* orthorhombic gallium vanadium oxide GaVO4 in Cmmm: DFT (PBEsol) bulk modulus B0 201 GPa
* monoclinic GaBr2I in C2/m, fixed ScBr2I cell: MACE-MPA-0+D3(BJ) (machine-learned potential) bulk modulus B0 8 GPa
* tetragonal Mn-Fe-Ni compound Mn2Fe5Ni in P4mm: MEAM (force field) bulk modulus B0 161 GPa
* orthorhombic W-Mo-Ir-Ru compound WMoIr2Ru4 in Amm2: r2SCAN meta-GGA bulk modulus B0 345 GPa
* tetragonal In-Pt-Au compound InPtAu6 in I4/mmm: r2SCAN meta-GGA bulk modulus B0 155 GPa
* PdCo3 in P-6m2: MACE-MPA-0 (machine-learned potential) bulk modulus B0 190 GPa
* cubic Ta-Ir compound Ta7Ir in Im-3m: r2SCAN meta-GGA bulk modulus B0 225 GPa
* cubic cesium tin fluoride Cs2SnF6 in Fm-3m: SevenNet-l3i5 (machine-learned potential) bulk modulus B0 12 GPa
* monoclinic aluminum gallium tantalum oxide AlGaTa2O8 in Cm: MACE-MPA-0 (machine-learned potential) bulk modulus B0 168 GPa
* tetragonal cadmium beryllium telluride Cd2Be3Te5 in I-4m2: PET-OMat-S (machine-learned potential) bulk modulus B0 47 GPa
* rhombohedral Ca-Li-Sn compound Ca4LiSn2 in R-3m: PET-OMat-S (machine-learned potential) bulk modulus B0 31 GPa
* TiMoCo6 in Fm-3m: PET-OMat-S (machine-learned potential) bulk modulus B0 201 GPa